dimerized Si(100) (2×1) fully covered by OH/H pairs, one per dimer, with the OH groups in line along one side of the row, Ta atom (bonded to 5 N, and to O of the surface) of intact adsorbed Ta(NMe2)5, coverage 0.85 per nm² | r²SCAN on r²SCAN+rVV10 geometries | Bader atomic charge q(Ta) in the electronic ground state 2.61 e | Bader atomic charge q(Ta) in the core-hole final state, hole charge counted 2.32 e | Bader electrons gained by the adsorbate upon core-hole creation (overestimates the charge transfer) 0.13
a-In–Ga–Zn–O with cation ratio In:Ga:Zn = 3:1:2, O atom (of a hydroxyl; neighbours Zn at 1.94 Å (which has 4 O), In at 2.13 Å (6 O), In at 2.31 Å (5 O); H at 1.046 Å; 1.05 Å from the defect) at interstitial H (charge +1; as a hydroxyl; nearest metals Zn at 2.3 Å, Zn at 2.4 Å, In at 2.6 Å, In at 2.6 Å and In at 2.8 Å), 1 eV broadening, energy scale calibrated to ZnO's measured peak | r²SCAN with half a core hole (remark: such values missed their lab check; a learned potential made the glass) | onset energy of the oxygen K-edge NEXAFS spectrum at the 0.25 Mb level 533.28 eV | centre of gravity of the oxygen K-edge X-ray absorption spectrum over 528–548 eV 540.31 eV | energy of the 1st of 2 peaks in the oxygen K-edge X-ray absorption spectrum 536.3 eV | E_peak (O K-edge XAS, 2nd of 2 peaks) 540.6 eV
hydroxylated alpha-Al2O3 (0001) carrying 15.3 × 10¹⁴ bridging OH/cm², band of the O-H stretch of hydrogen-bonded OH bonded to two Al (the higher in wavenumber of 2 such; one mode per cell) at the reacting site after the step O-H* + MoCl5 → O-MoCl4* + HCl, 1.4 nm² cell | rev-vdW-DF2 (remark: the product may have lower forms) | average length of the stretching bonds 0.982 Å
a-SiO2 slab with 4.1 surface OH per nm², reaction O-H* + Ta(NMe2)5 → O-Ta(NMe2)4* + HNMe2 (Ta(NMe2)5 = pentakis(dimethylamido)tantalum) at a full inhibitor layer of bis(dimethylamino)dimethylsilane (bound by SiMe2(NMe2)2 + H* → SiC4H12N* + C2H7N; 2.1 per nm²), 1.45 nm² cell | HSE06-D3(BJ)//r²SCAN+rVV10 (remark: not checked against measurements; an unconfirmed saddle; one patch of a glass that a learned potential made; the slab has a lower form) | ΔETS (vs. separated reactants) 0.49 eV | energy barrier with respect to the adsorbed state 1.37 eV | shift of the transition-state energy by the inhibitor, inhibited less uninhibited surface, each at its best site 1.73 eV
HfH2⁻ formation by electron attachment to gas-phase HfH2F with loss of a neutral fluorine atom | CCSD(T)//ωB97X-D3(BJ) (remark: not checked against measurements; a structure keeps a stray imaginary mode) | 0 K thermochemical threshold energy 6.38 eV
SiHBr2(ads) → SiHBr(ads) + Br(ads) on Si-terminated C54-phase TiSi2(111) | r²SCAN+rVV10//rev-vdW-DF2 (remark: not checked against measurements) | ΔEr (each adsorbed species calculated separately) -0.21 eV
the reaction CH3N* → CH3* + N* on Si-terminated tetragonal WSi2(112) | RPBE//rev-vdW-DF2 (remark: not checked against measurements) | ΔEr (each adsorbed species calculated separately) -0.97 eV
fluorinated monoclinic HfO2(-111), with 18.3 F per nm², one impact of a neutral 35 eV Ar atom, incident along the normal, on a line that passes 1.14 Å from F 1.0 Å above the top and 1.30 Å from Hf 0.5 Å below the top, slab at 0 K, at the moment of the greatest force on the projectile | PBEsol on r²SCAN geometries (remark: not checked against measurements; one trajectory, not a mean) | potential energy referenced to the undisturbed surface and a distant projectile 6.86 eV
CoAl intermetallic in Pm-3m, No. 221, suspended (100)-oriented film, 2.96 nm in thickness,, 21 atomic layers, both faces Al-terminated, 300 K, current along [010] | GGA-PBEsol (remark: not checked against measurements) | ballistic Landauer conductance per unit width at μ − EF = -0.2 eV 16.3 G₀/nm | ballistic Landauer conductance per unit width at μ − EF = -0.1 eV 18.0 G₀/nm | ballistic Landauer conductance per unit width at μ − EF = +0.1 eV 24.5 G₀/nm | ballistic Landauer conductance per unit width at μ − EF = +0.2 eV 32.6 G₀/nm
gaseous Co(C6H10)(C5H5) (C6H10 has SMILES C=C(C)C(=C)C), from the crystal with space group P21/c, 4 formula units per primitive cell | rev-vdW-DF2 | μ 0.99 D | d_avg(Co–C) 2.026 Å
gaseous IrOBr4⁺, singlet, rearranged, cation of: tetrabromooxoiridium | ωB97X-D3(BJ) | q_Hirshfeld(Ir) 0.46 e | q_Hirshfeld(O) -0.09 e | lowest net atomic charge on Br from Hirshfeld population analysis 0.06 e | maximum Br partial atomic charge (Hirshfeld) 0.31 e
elementary step CH3N(CH3)CH2CH* + * → N(CH3)2* + CH2CH* on Si-terminated CoSi2(111) | r²SCAN+rVV10//rev-vdW-DF2 (remark: the same calculation in rev-vdW-DF2 missed its lab check; no saddle was found on the path) | energy of the highest point on the proposed path relative to the adsorbed reactant 0.94 eV
the aqueous cleavage of the Si-O bond of Si(OSiH3)2(CH3)-OSiH3 (a cluster model of a low-k organosilicate) by OH⁻, 3 further explicit waters, etchant at 1 mol/L, associative path | DLPNO-CCSD(T)/CBS//B3LYP-D4 plus ωB97M-V/SMD solvation (remark: this method missed its lab check; the change with temperature is unreliable) | log10 of the reaction rate per bond in 1/s from the Eyring equation at 80 °C with 1 M etchant 1.6
gas-phase dissociative electron attachment e⁻ + SiH(NEt2) → Si(NEt2)⁻ + H | PBE0-D3(BJ)//ωB97X-D3(BJ) (remark: not checked against measurements; a ground state's spin is unsure) | 0 K thermochemical threshold energy 2.81 eV
ZrO2 (polar orthorhombic Pca2₁) doped with Sr on 3.12% of the cation sublattice and charge-balanced by vacancies on 1.56% of O sites, (111) film at +3% biaxial strain, one quasi-random Zr31SrO63 cell, uniform polarization reversal with the polar and spacer layers swapping roles | r²SCAN (remark: not checked against measurements) | switching barrier Eb 14.6 meV per formula unit | total energy change on polarization reversal with the dopant configuration frozen 8.1 meV per formula unit | half the switched polarization along c 35.9 μC/cm2
zinc-blende GaP in F-43m, N on P's site, in the growth that favours it most, with chemical potentials relative to the elements of -1.3 eV for N and -1.05 eV for P | r²SCAN with HSE06 band edges (remark: not checked against measurements) | formation energy E_f of the defect with charge 0 for a Fermi level at the top of the valence band 1.41 eV | energy of defect formation with the Fermi level at the gap centre 1.41 eV
7 at.% F-doped silica glass (SiOF) modeled as Si36F8O68, one Cl2 molecule, at one cell's lowest site, centred 3.38 Å from the nearest atom of the undisturbed glass, closest contact Cl to F 2.82 Å, at rest | r²SCAN+rVV10 (remark: the glass is a bond-switching model) | Bader charge q_mol of the molecule 0.01 e | internuclear distance of the molecule's bond 1.985 Å | largest shift in position of a host atom 0.09 Å | energy cost of deforming the glass 0.01 eV
SiH3OH adsorbed on Mo(110) | detailed balance with unit sticking on optB88-vdW//rev-vdW-DF2 (remark: the same calculation in rev-vdW-DF2 missed its lab check on binding energies; some starts fell apart, so it may be short-lived) | log₁₀ of the desorption rate coefficient in s⁻¹ at 200 °C -8.4 | log₁₀ of the desorption rate coefficient in s⁻¹ at 300 °C -4.0 | log₁₀ of the desorption rate coefficient in s⁻¹ at 400 °C -0.9
adsorbed N(CH3)2 on the silicon-terminated (210) surface of HfSi (indexed with b < c < a) | optB88-vdW//rev-vdW-DF2 (remark: the same calculation in rev-vdW-DF2 missed its lab check) | reaction energy to form it from the gases CH4, NH3 and H2 0.87 eV
SiF2I on Si-terminated Mo5Si3(110) | rev-vdW-DF2 | shortest Si–Mo bond length between adsorbate and surface 2.46 Å | minimum Si-Si bond length between adsorbate and surface 2.92 Å | shortest I–Mo bond length between adsorbate and surface 2.95 Å | F–Si bond length in the adsorbate 1.62 Å | Si–I bond length in the adsorbate 2.61 Å
reaction cyclo[CCCHCHCH]* → CCHCHCHC* on Si-terminated ZrSi2(021) (axes c < a < b) | rev-vdW-DF2 (remark: this method missed its lab check; the saddle has no imaginary mode on a rigid slab) | activation energy (Ea) relative to the adsorbed reactant state 1.14 eV
CClI⁻ formation by electron attachment to gas-phase CClI2 with loss of a neutral iodine atom | B2GP-PLYP-D3(BJ)//ωB97X-D3(BJ) (remark: not checked against measurements) | 0 K thermochemical threshold energy -0.10 eV
monoclinic ZrO2 in P2_1/c, No. 14, As at the Zr position, charge -1, no free-carrier scattering, averaged over directions | PBEsol (partly with r²SCAN force constants) + T-matrix and Boltzmann transport (remark: the same calculation in r2SCAN missed its lab check on dopants that give free carriers; the defect's scattering is probably a little low; the host's anharmonic force constants fit less well than usual) | concentration of defects at which the phonon thermal conductivity at room temperature falls by 10% 1.2e+20 per cm³
Cu in Fm-3m, No. 225, suspended (111)-oriented film, 3.1 nm in thickness,, 15 atomic layers, 300 K, current along [1-21] | PBEsol on rescaled r²SCAN geometries (remark: not checked against measurements) | ballistic Landauer conductance per unit width at μ − EF = -0.2 eV 42.9 G₀/nm | ballistic Landauer conductance per unit width at μ − EF = -0.1 eV 43.2 G₀/nm | ballistic Landauer conductance per unit width at μ − EF = +0.1 eV 43.8 G₀/nm | ballistic Landauer conductance per unit width at μ − EF = +0.2 eV 43.8 G₀/nm
Al in Fm-3m, Mn migration by the vacancy mechanism, path: the lowest for long-range travel, on Al's site, paired with a vacancy of Al | RPBE | migration energy ΔEm 1.13 eV
Ru(0001) clean surface, reaction NH2* → NH* + H* (ligand's decomposition on a metal; following NH3 → NH2* + H), 1.01 nm² cell | transition-state theory on RPBE//r²SCAN+rVV10 | log10 of the rate constant in s⁻¹ at 100 °C 4.3 | log10 of the rate constant in s⁻¹ at 200 °C 6.1 | log10 of the rate constant in s⁻¹ at 300 °C 7.3 | log10 of the rate constant in s⁻¹ at 400 °C 8.1
Sc-doped m-HfO2 (P21/c), 6.25 cat% Sc, with 1.56% compensating O vacancies, stress-free, one quasi-random Hf30Sc2O63 cell | r²SCAN+rVV10 (remark: not checked against measurements) | one third of the trace of the optical dielectric tensor 4.54
wet-etch step in which HF in water breaks the Si-N bond of the SiCN cluster model Si(CH2SiH3)(OH)2-NHSiH3, 3 further explicit waters, etchant at 1 mol/L, associative path | ωB97M-V/SMD//B3LYP-D4 (remark: this method missed its lab check; the change with temperature is unreliable; ωB97M-V's Si-N barriers are far below those from measured etch rates) | largest free energy barrier at 80 °C measured from the reactants or any preceding minimum 62.6 kJ/mol | log10 of the reaction rate per bond in 1/s from the Eyring equation at 80 °C with 1 M etchant 3.6
bare anatase TiO2(101), reaction Ti* + 4 Hhfac(g) → Ti vacancy holding 4 H + Ti(hfac)4(g) at a top Ti atom (originally bonded to 5 O), 1.55 nm² cell | RPBE//r²SCAN+rVV10 (remark: r2SCAN+rVV10 missed its lab check on which materials etch) | total reaction energy per atom removed 0.52 eV
aluminum nitride (AlN) in P6_3mc, No. 186, N primary knock-on atom (PKA), wurtzite structure, bonded to 4 Al, 192-atom cell at 0 K, kicked along [0.11 0.08 -0.19 -1], 10° from pointing at a bonded neighbour, on a line that passes 0.3 Å from the Al atom 1.9 Å ahead, one trajectory after a recoil of 51.4 eV | r²SCAN molecular dynamics | instantaneous KE of the primary recoil (t = 25.98 fs) 3.65 eV | instantaneous KE of the primary recoil (t = 38.71 fs) 1.02 eV | instantaneous KE of the primary recoil (t = 60.47 fs) 0.09 eV | instantaneous KE of the primary recoil (t = 87.43 fs) 0.18 eV | instantaneous KE of the primary recoil (t = 129.59 fs) 0.35 eV | instantaneous KE of the primary recoil (t = 196.27 fs) 0.22 eV
bixbyite Y2O3, vacancy on the O sublattice, net spin 0 μB at charge 0 and 1 μB at charge -1 | HSE (remark: such values missed their lab check) | structural relaxation energy of the q = 0 state from the atomic positions of the q = -1 state 0.80 eV | dimensionless Huang–Rhys coupling constant S for the defect relaxing in charge state 0 from its charge -1 geometry 19 | effective phonon energy at charge 0, 0/-1 configuration coordinate 33 meV | structural relaxation energy of the q = -1 state from the atomic positions of the q = 0 state 0.71 eV | dimensionless Huang–Rhys coupling constant S for the defect relaxing in charge state -1 from its charge 0 geometry 17 | effective phonon energy at charge -1, 0/-1 configuration coordinate 32 meV
native copper oxide modeled as Cu2O(100) with 5.6 bridging OH nm⁻², bis(ethylcyclopentadienyl)ruthenium adsorbed on a full inhibitor layer of ethanol (bound by EtOH + OH* → C2H5O* + H2O; 5.6 per nm²), less one molecule per cell,, 1.43 nm² cell, gas at 10 Pa | transition-state theory on r²SCAN+rVV10 (remark: not checked against measurements; with estimated vibrations) | log10 θ_mol,eq (fractional, non-reactive) at 250 °C -7.8